Calculated properties

Ba5SrS2Se4 (space group C2/m) by MACE-MPA-0+D3(BJ) (machine-learned potential) → isotropic aggregate V_S 2.339 km/s, elastic-constant Debye temperature T_D 238.8 K
KNa2POS3 (space group Cm) by PBEsol → isotropic aggregate V_S 2.307 km/s, elastic-constant Debye temperature T_D 274.9 K
Y2ScCu2AgO6 (space group C2) by MACE-MPA-0+D3(BJ) (machine-learned potential) → isotropic aggregate V_S 2.552 km/s, elastic-constant Debye temperature T_D 347.1 K
Li2B2STe2Se (space group C2) by PBEsol → isotropic aggregate V_S 2.480 km/s, elastic-constant Debye temperature T_D 308.3 K